## YNb2O6 in C2/m, monoclinic, (010) facet, 7.6 Å film
GGA-PBEsol results
DOS within ~0.2 eV of E_F: 0.206 states/eV per atom

## Pt2Ag in P-3m1, trigonal, (0001) facet, 14.0 Å film
optB88-vdW results
DOS within ~0.2 eV of E_F: 0.959 states/eV per atom

## NbV4W5 in P4/mmm, tetragonal, (110) facet, 6.5 Å film
GGA-PBEsol results
remark: doubtful
DOS within ~0.2 eV of E_F: 1.079 states/eV per atom

## TiAgAl2 in P4mm, tetragonal
r²SCAN+SOC results
DOS within ~0.2 eV of E_F: 0.502 states/eV per atom
average Fermi velocity: 4.128 10⁵ m/s

## SrYO in C2/m, monoclinic, (110) facet, 7.8 Å film
r²SCAN+D3(BJ)-ATM results
DOS within ~0.2 eV of E_F: 0.773 states/eV per atom

## Sn5Se5S in C2/m, monoclinic, (100) facet, 18.3 Å film
LDA results
DOS within ~0.2 eV of E_F: 0.459 states/eV per atom

## MgAgBi, (110)-oriented slab, about 12 Å thick, with Hg for the outermost Ag
GGA-PBEsol results
DOS within ~0.2 eV of E_F: 0.440 states/eV per atom

## Ag2Cu7 in P-31m, trigonal, (11-20) facet, 6.8 Å film
BEEF-vdW results
remark: doubtful
DOS within ~0.2 eV of E_F: 0.350 states/eV per atom

## Sr2MgAu in P4/mmm, tetragonal, (110) facet, 8.1 Å film
r²SCAN results
remark: doubtful
DOS within ~0.2 eV of E_F: 0.875 states/eV per atom

## MnHgTe2 in R-3m, rhombohedral, (11-20) facet, 5.7 Å film
HSE results
DOS within ~0.2 eV of E_F: 0.349 states/eV per atom
spin polarization near the Fermi level: 52.88 %
maximum spin magnetic moment on a single atom: 4.229 Bohr magnetons

## Y2NiZn in Fm-3m, cubic, (110) facet, 4.8 Å film
r²SCAN results
DOS within ~0.2 eV of E_F: 0.966 states/eV per atom

## TiIr, (010)-oriented slab, about 8 Å thick ({110} on the underlying tetragonal axes), with Co for the outermost Ir
GGA-PBEsol results
DOS within ~0.2 eV of E_F: 1.190 states/eV per atom

## Ti2Nb2In in C2/m, monoclinic
GGA-PBEsol results
DOS within ~0.2 eV of E_F: 1.083 states/eV per atom
isotropic shear modulus μ (Hill approximation): 46.40 GPa
aggregate Young's modulus Y (VRH): 124.3 GPa
VRH Poisson's ratio: 0.340
longitudinal wave velocity of the polycrystalline aggregate: 5.086 km s⁻¹
aggregate shear-wave velocity V_S: 2.505 km s⁻¹

## Ru5Ni2 in R-3m, rhombohedral
r²SCAN results
DOS within ~0.2 eV of E_F: 1.266 states/eV per atom

## MnRh3Ga2 in P-3m1, trigonal
HSEsol results
DOS within ~0.2 eV of E_F: 0.156 states/eV per atom
spin polarization near the Fermi level: -9.42 %
maximum spin magnetic moment on a single atom: 4.206 Bohr magnetons

## HfAgZn, (100)-oriented slab, about 8 Å thick (on the ordered crystal's own axes)
optB86b-vdW results
DOS within ~0.2 eV of E_F: 0.831 states/eV per atom

## BaAg2VS4 in I222, orthorhombic, (010) facet, 10.5 Å film
EV93 results
DOS within ~0.2 eV of E_F: 0.265 states/eV per atom
spin polarization near the Fermi level: 100 %
maximum spin magnetic moment on a single atom: 1.664 Bohr magnetons

## ReB2-type WB2, (10-10) facet, 5.0 Å film
LDA results
DOS within ~0.2 eV of E_F: 0.499 states/eV per atom

## BaCu2Al in R-3m, rhombohedral
GGA-PBEsol results
DOS within ~0.2 eV of E_F: 0.525 states/eV per atom
average Fermi velocity: 5.622 10⁵ m/s

## Ni2AgCuIn2 in P3m1, trigonal, (11-20) facet, 4.3 Å film
TM results
DOS within ~0.2 eV of E_F: 0.739 states/eV per atom

## PtAu4Ag in Cmc21, orthorhombic, (010) facet, 14.8 Å film
LDA results
DOS within ~0.2 eV of E_F: 0.358 states/eV per atom

## TiCoPtGa in I-4m2, tetragonal
r²SCAN results
DOS within ~0.2 eV of E_F: 0.288 states/eV per atom
average Fermi velocity: 2.612 10⁵ m/s

## Y2Ni2Sn, (100)-oriented slab, about 7 Å thick (on the ordered crystal's own axes)
r²SCAN results
DOS within ~0.2 eV of E_F: 0.670 states/eV per atom

## Sr4Mg5La in P4/mmm, (110) surface, 11.5 Å film
r²SCAN+SOC results
DOS within ~0.2 eV of E_F: 1.050 states/eV per atom

## GeSeTe in P3m1
rev-vdW-DF2 results
DOS within ~0.2 eV of E_F: 0.694 states/eV per atom
average Fermi velocity: 5.811 10⁵ m/s

## VPd in Pnma, orthorhombic, (100) facet, 4.6 Å film
HSE results
DOS within ~0.2 eV of E_F: 0.516 states/eV per atom

## NbW in Amm2, (010) surface, 11.2 Å film
r²SCAN results
remark: doubtful
DOS within ~0.2 eV of E_F: 0.929 states/eV per atom

## Ru2Ir3Zn in P4/mmm, tetragonal
r²SCAN results
DOS within ~0.2 eV of E_F: 0.679 states/eV per atom

## Au3AgIn5 in I-4m2, tetragonal
vdW-DF3-opt2 results
DOS within ~0.2 eV of E_F: 0.344 states/eV per atom

## WSnS2Se2 in Cm, monoclinic, 2D sheet, 3 layers
rVV10 results
DOS within ~0.2 eV of E_F: 0.324 states/eV per atom

## Co2Pt2NiAl in C2/m, monoclinic, (010) facet, 5.5 Å film
r²SCAN results
DOS within ~0.2 eV of E_F: 0.690 states/eV per atom
spin polarization near the Fermi level: -48.08 %
maximum spin magnetic moment on a single atom: 2.068 Bohr magnetons

## BaAgSi in Immm, (100) surface, 8.9 Å film
GGA-PBEsol results
remark: doubtful
DOS within ~0.2 eV of E_F: 0.698 states/eV per atom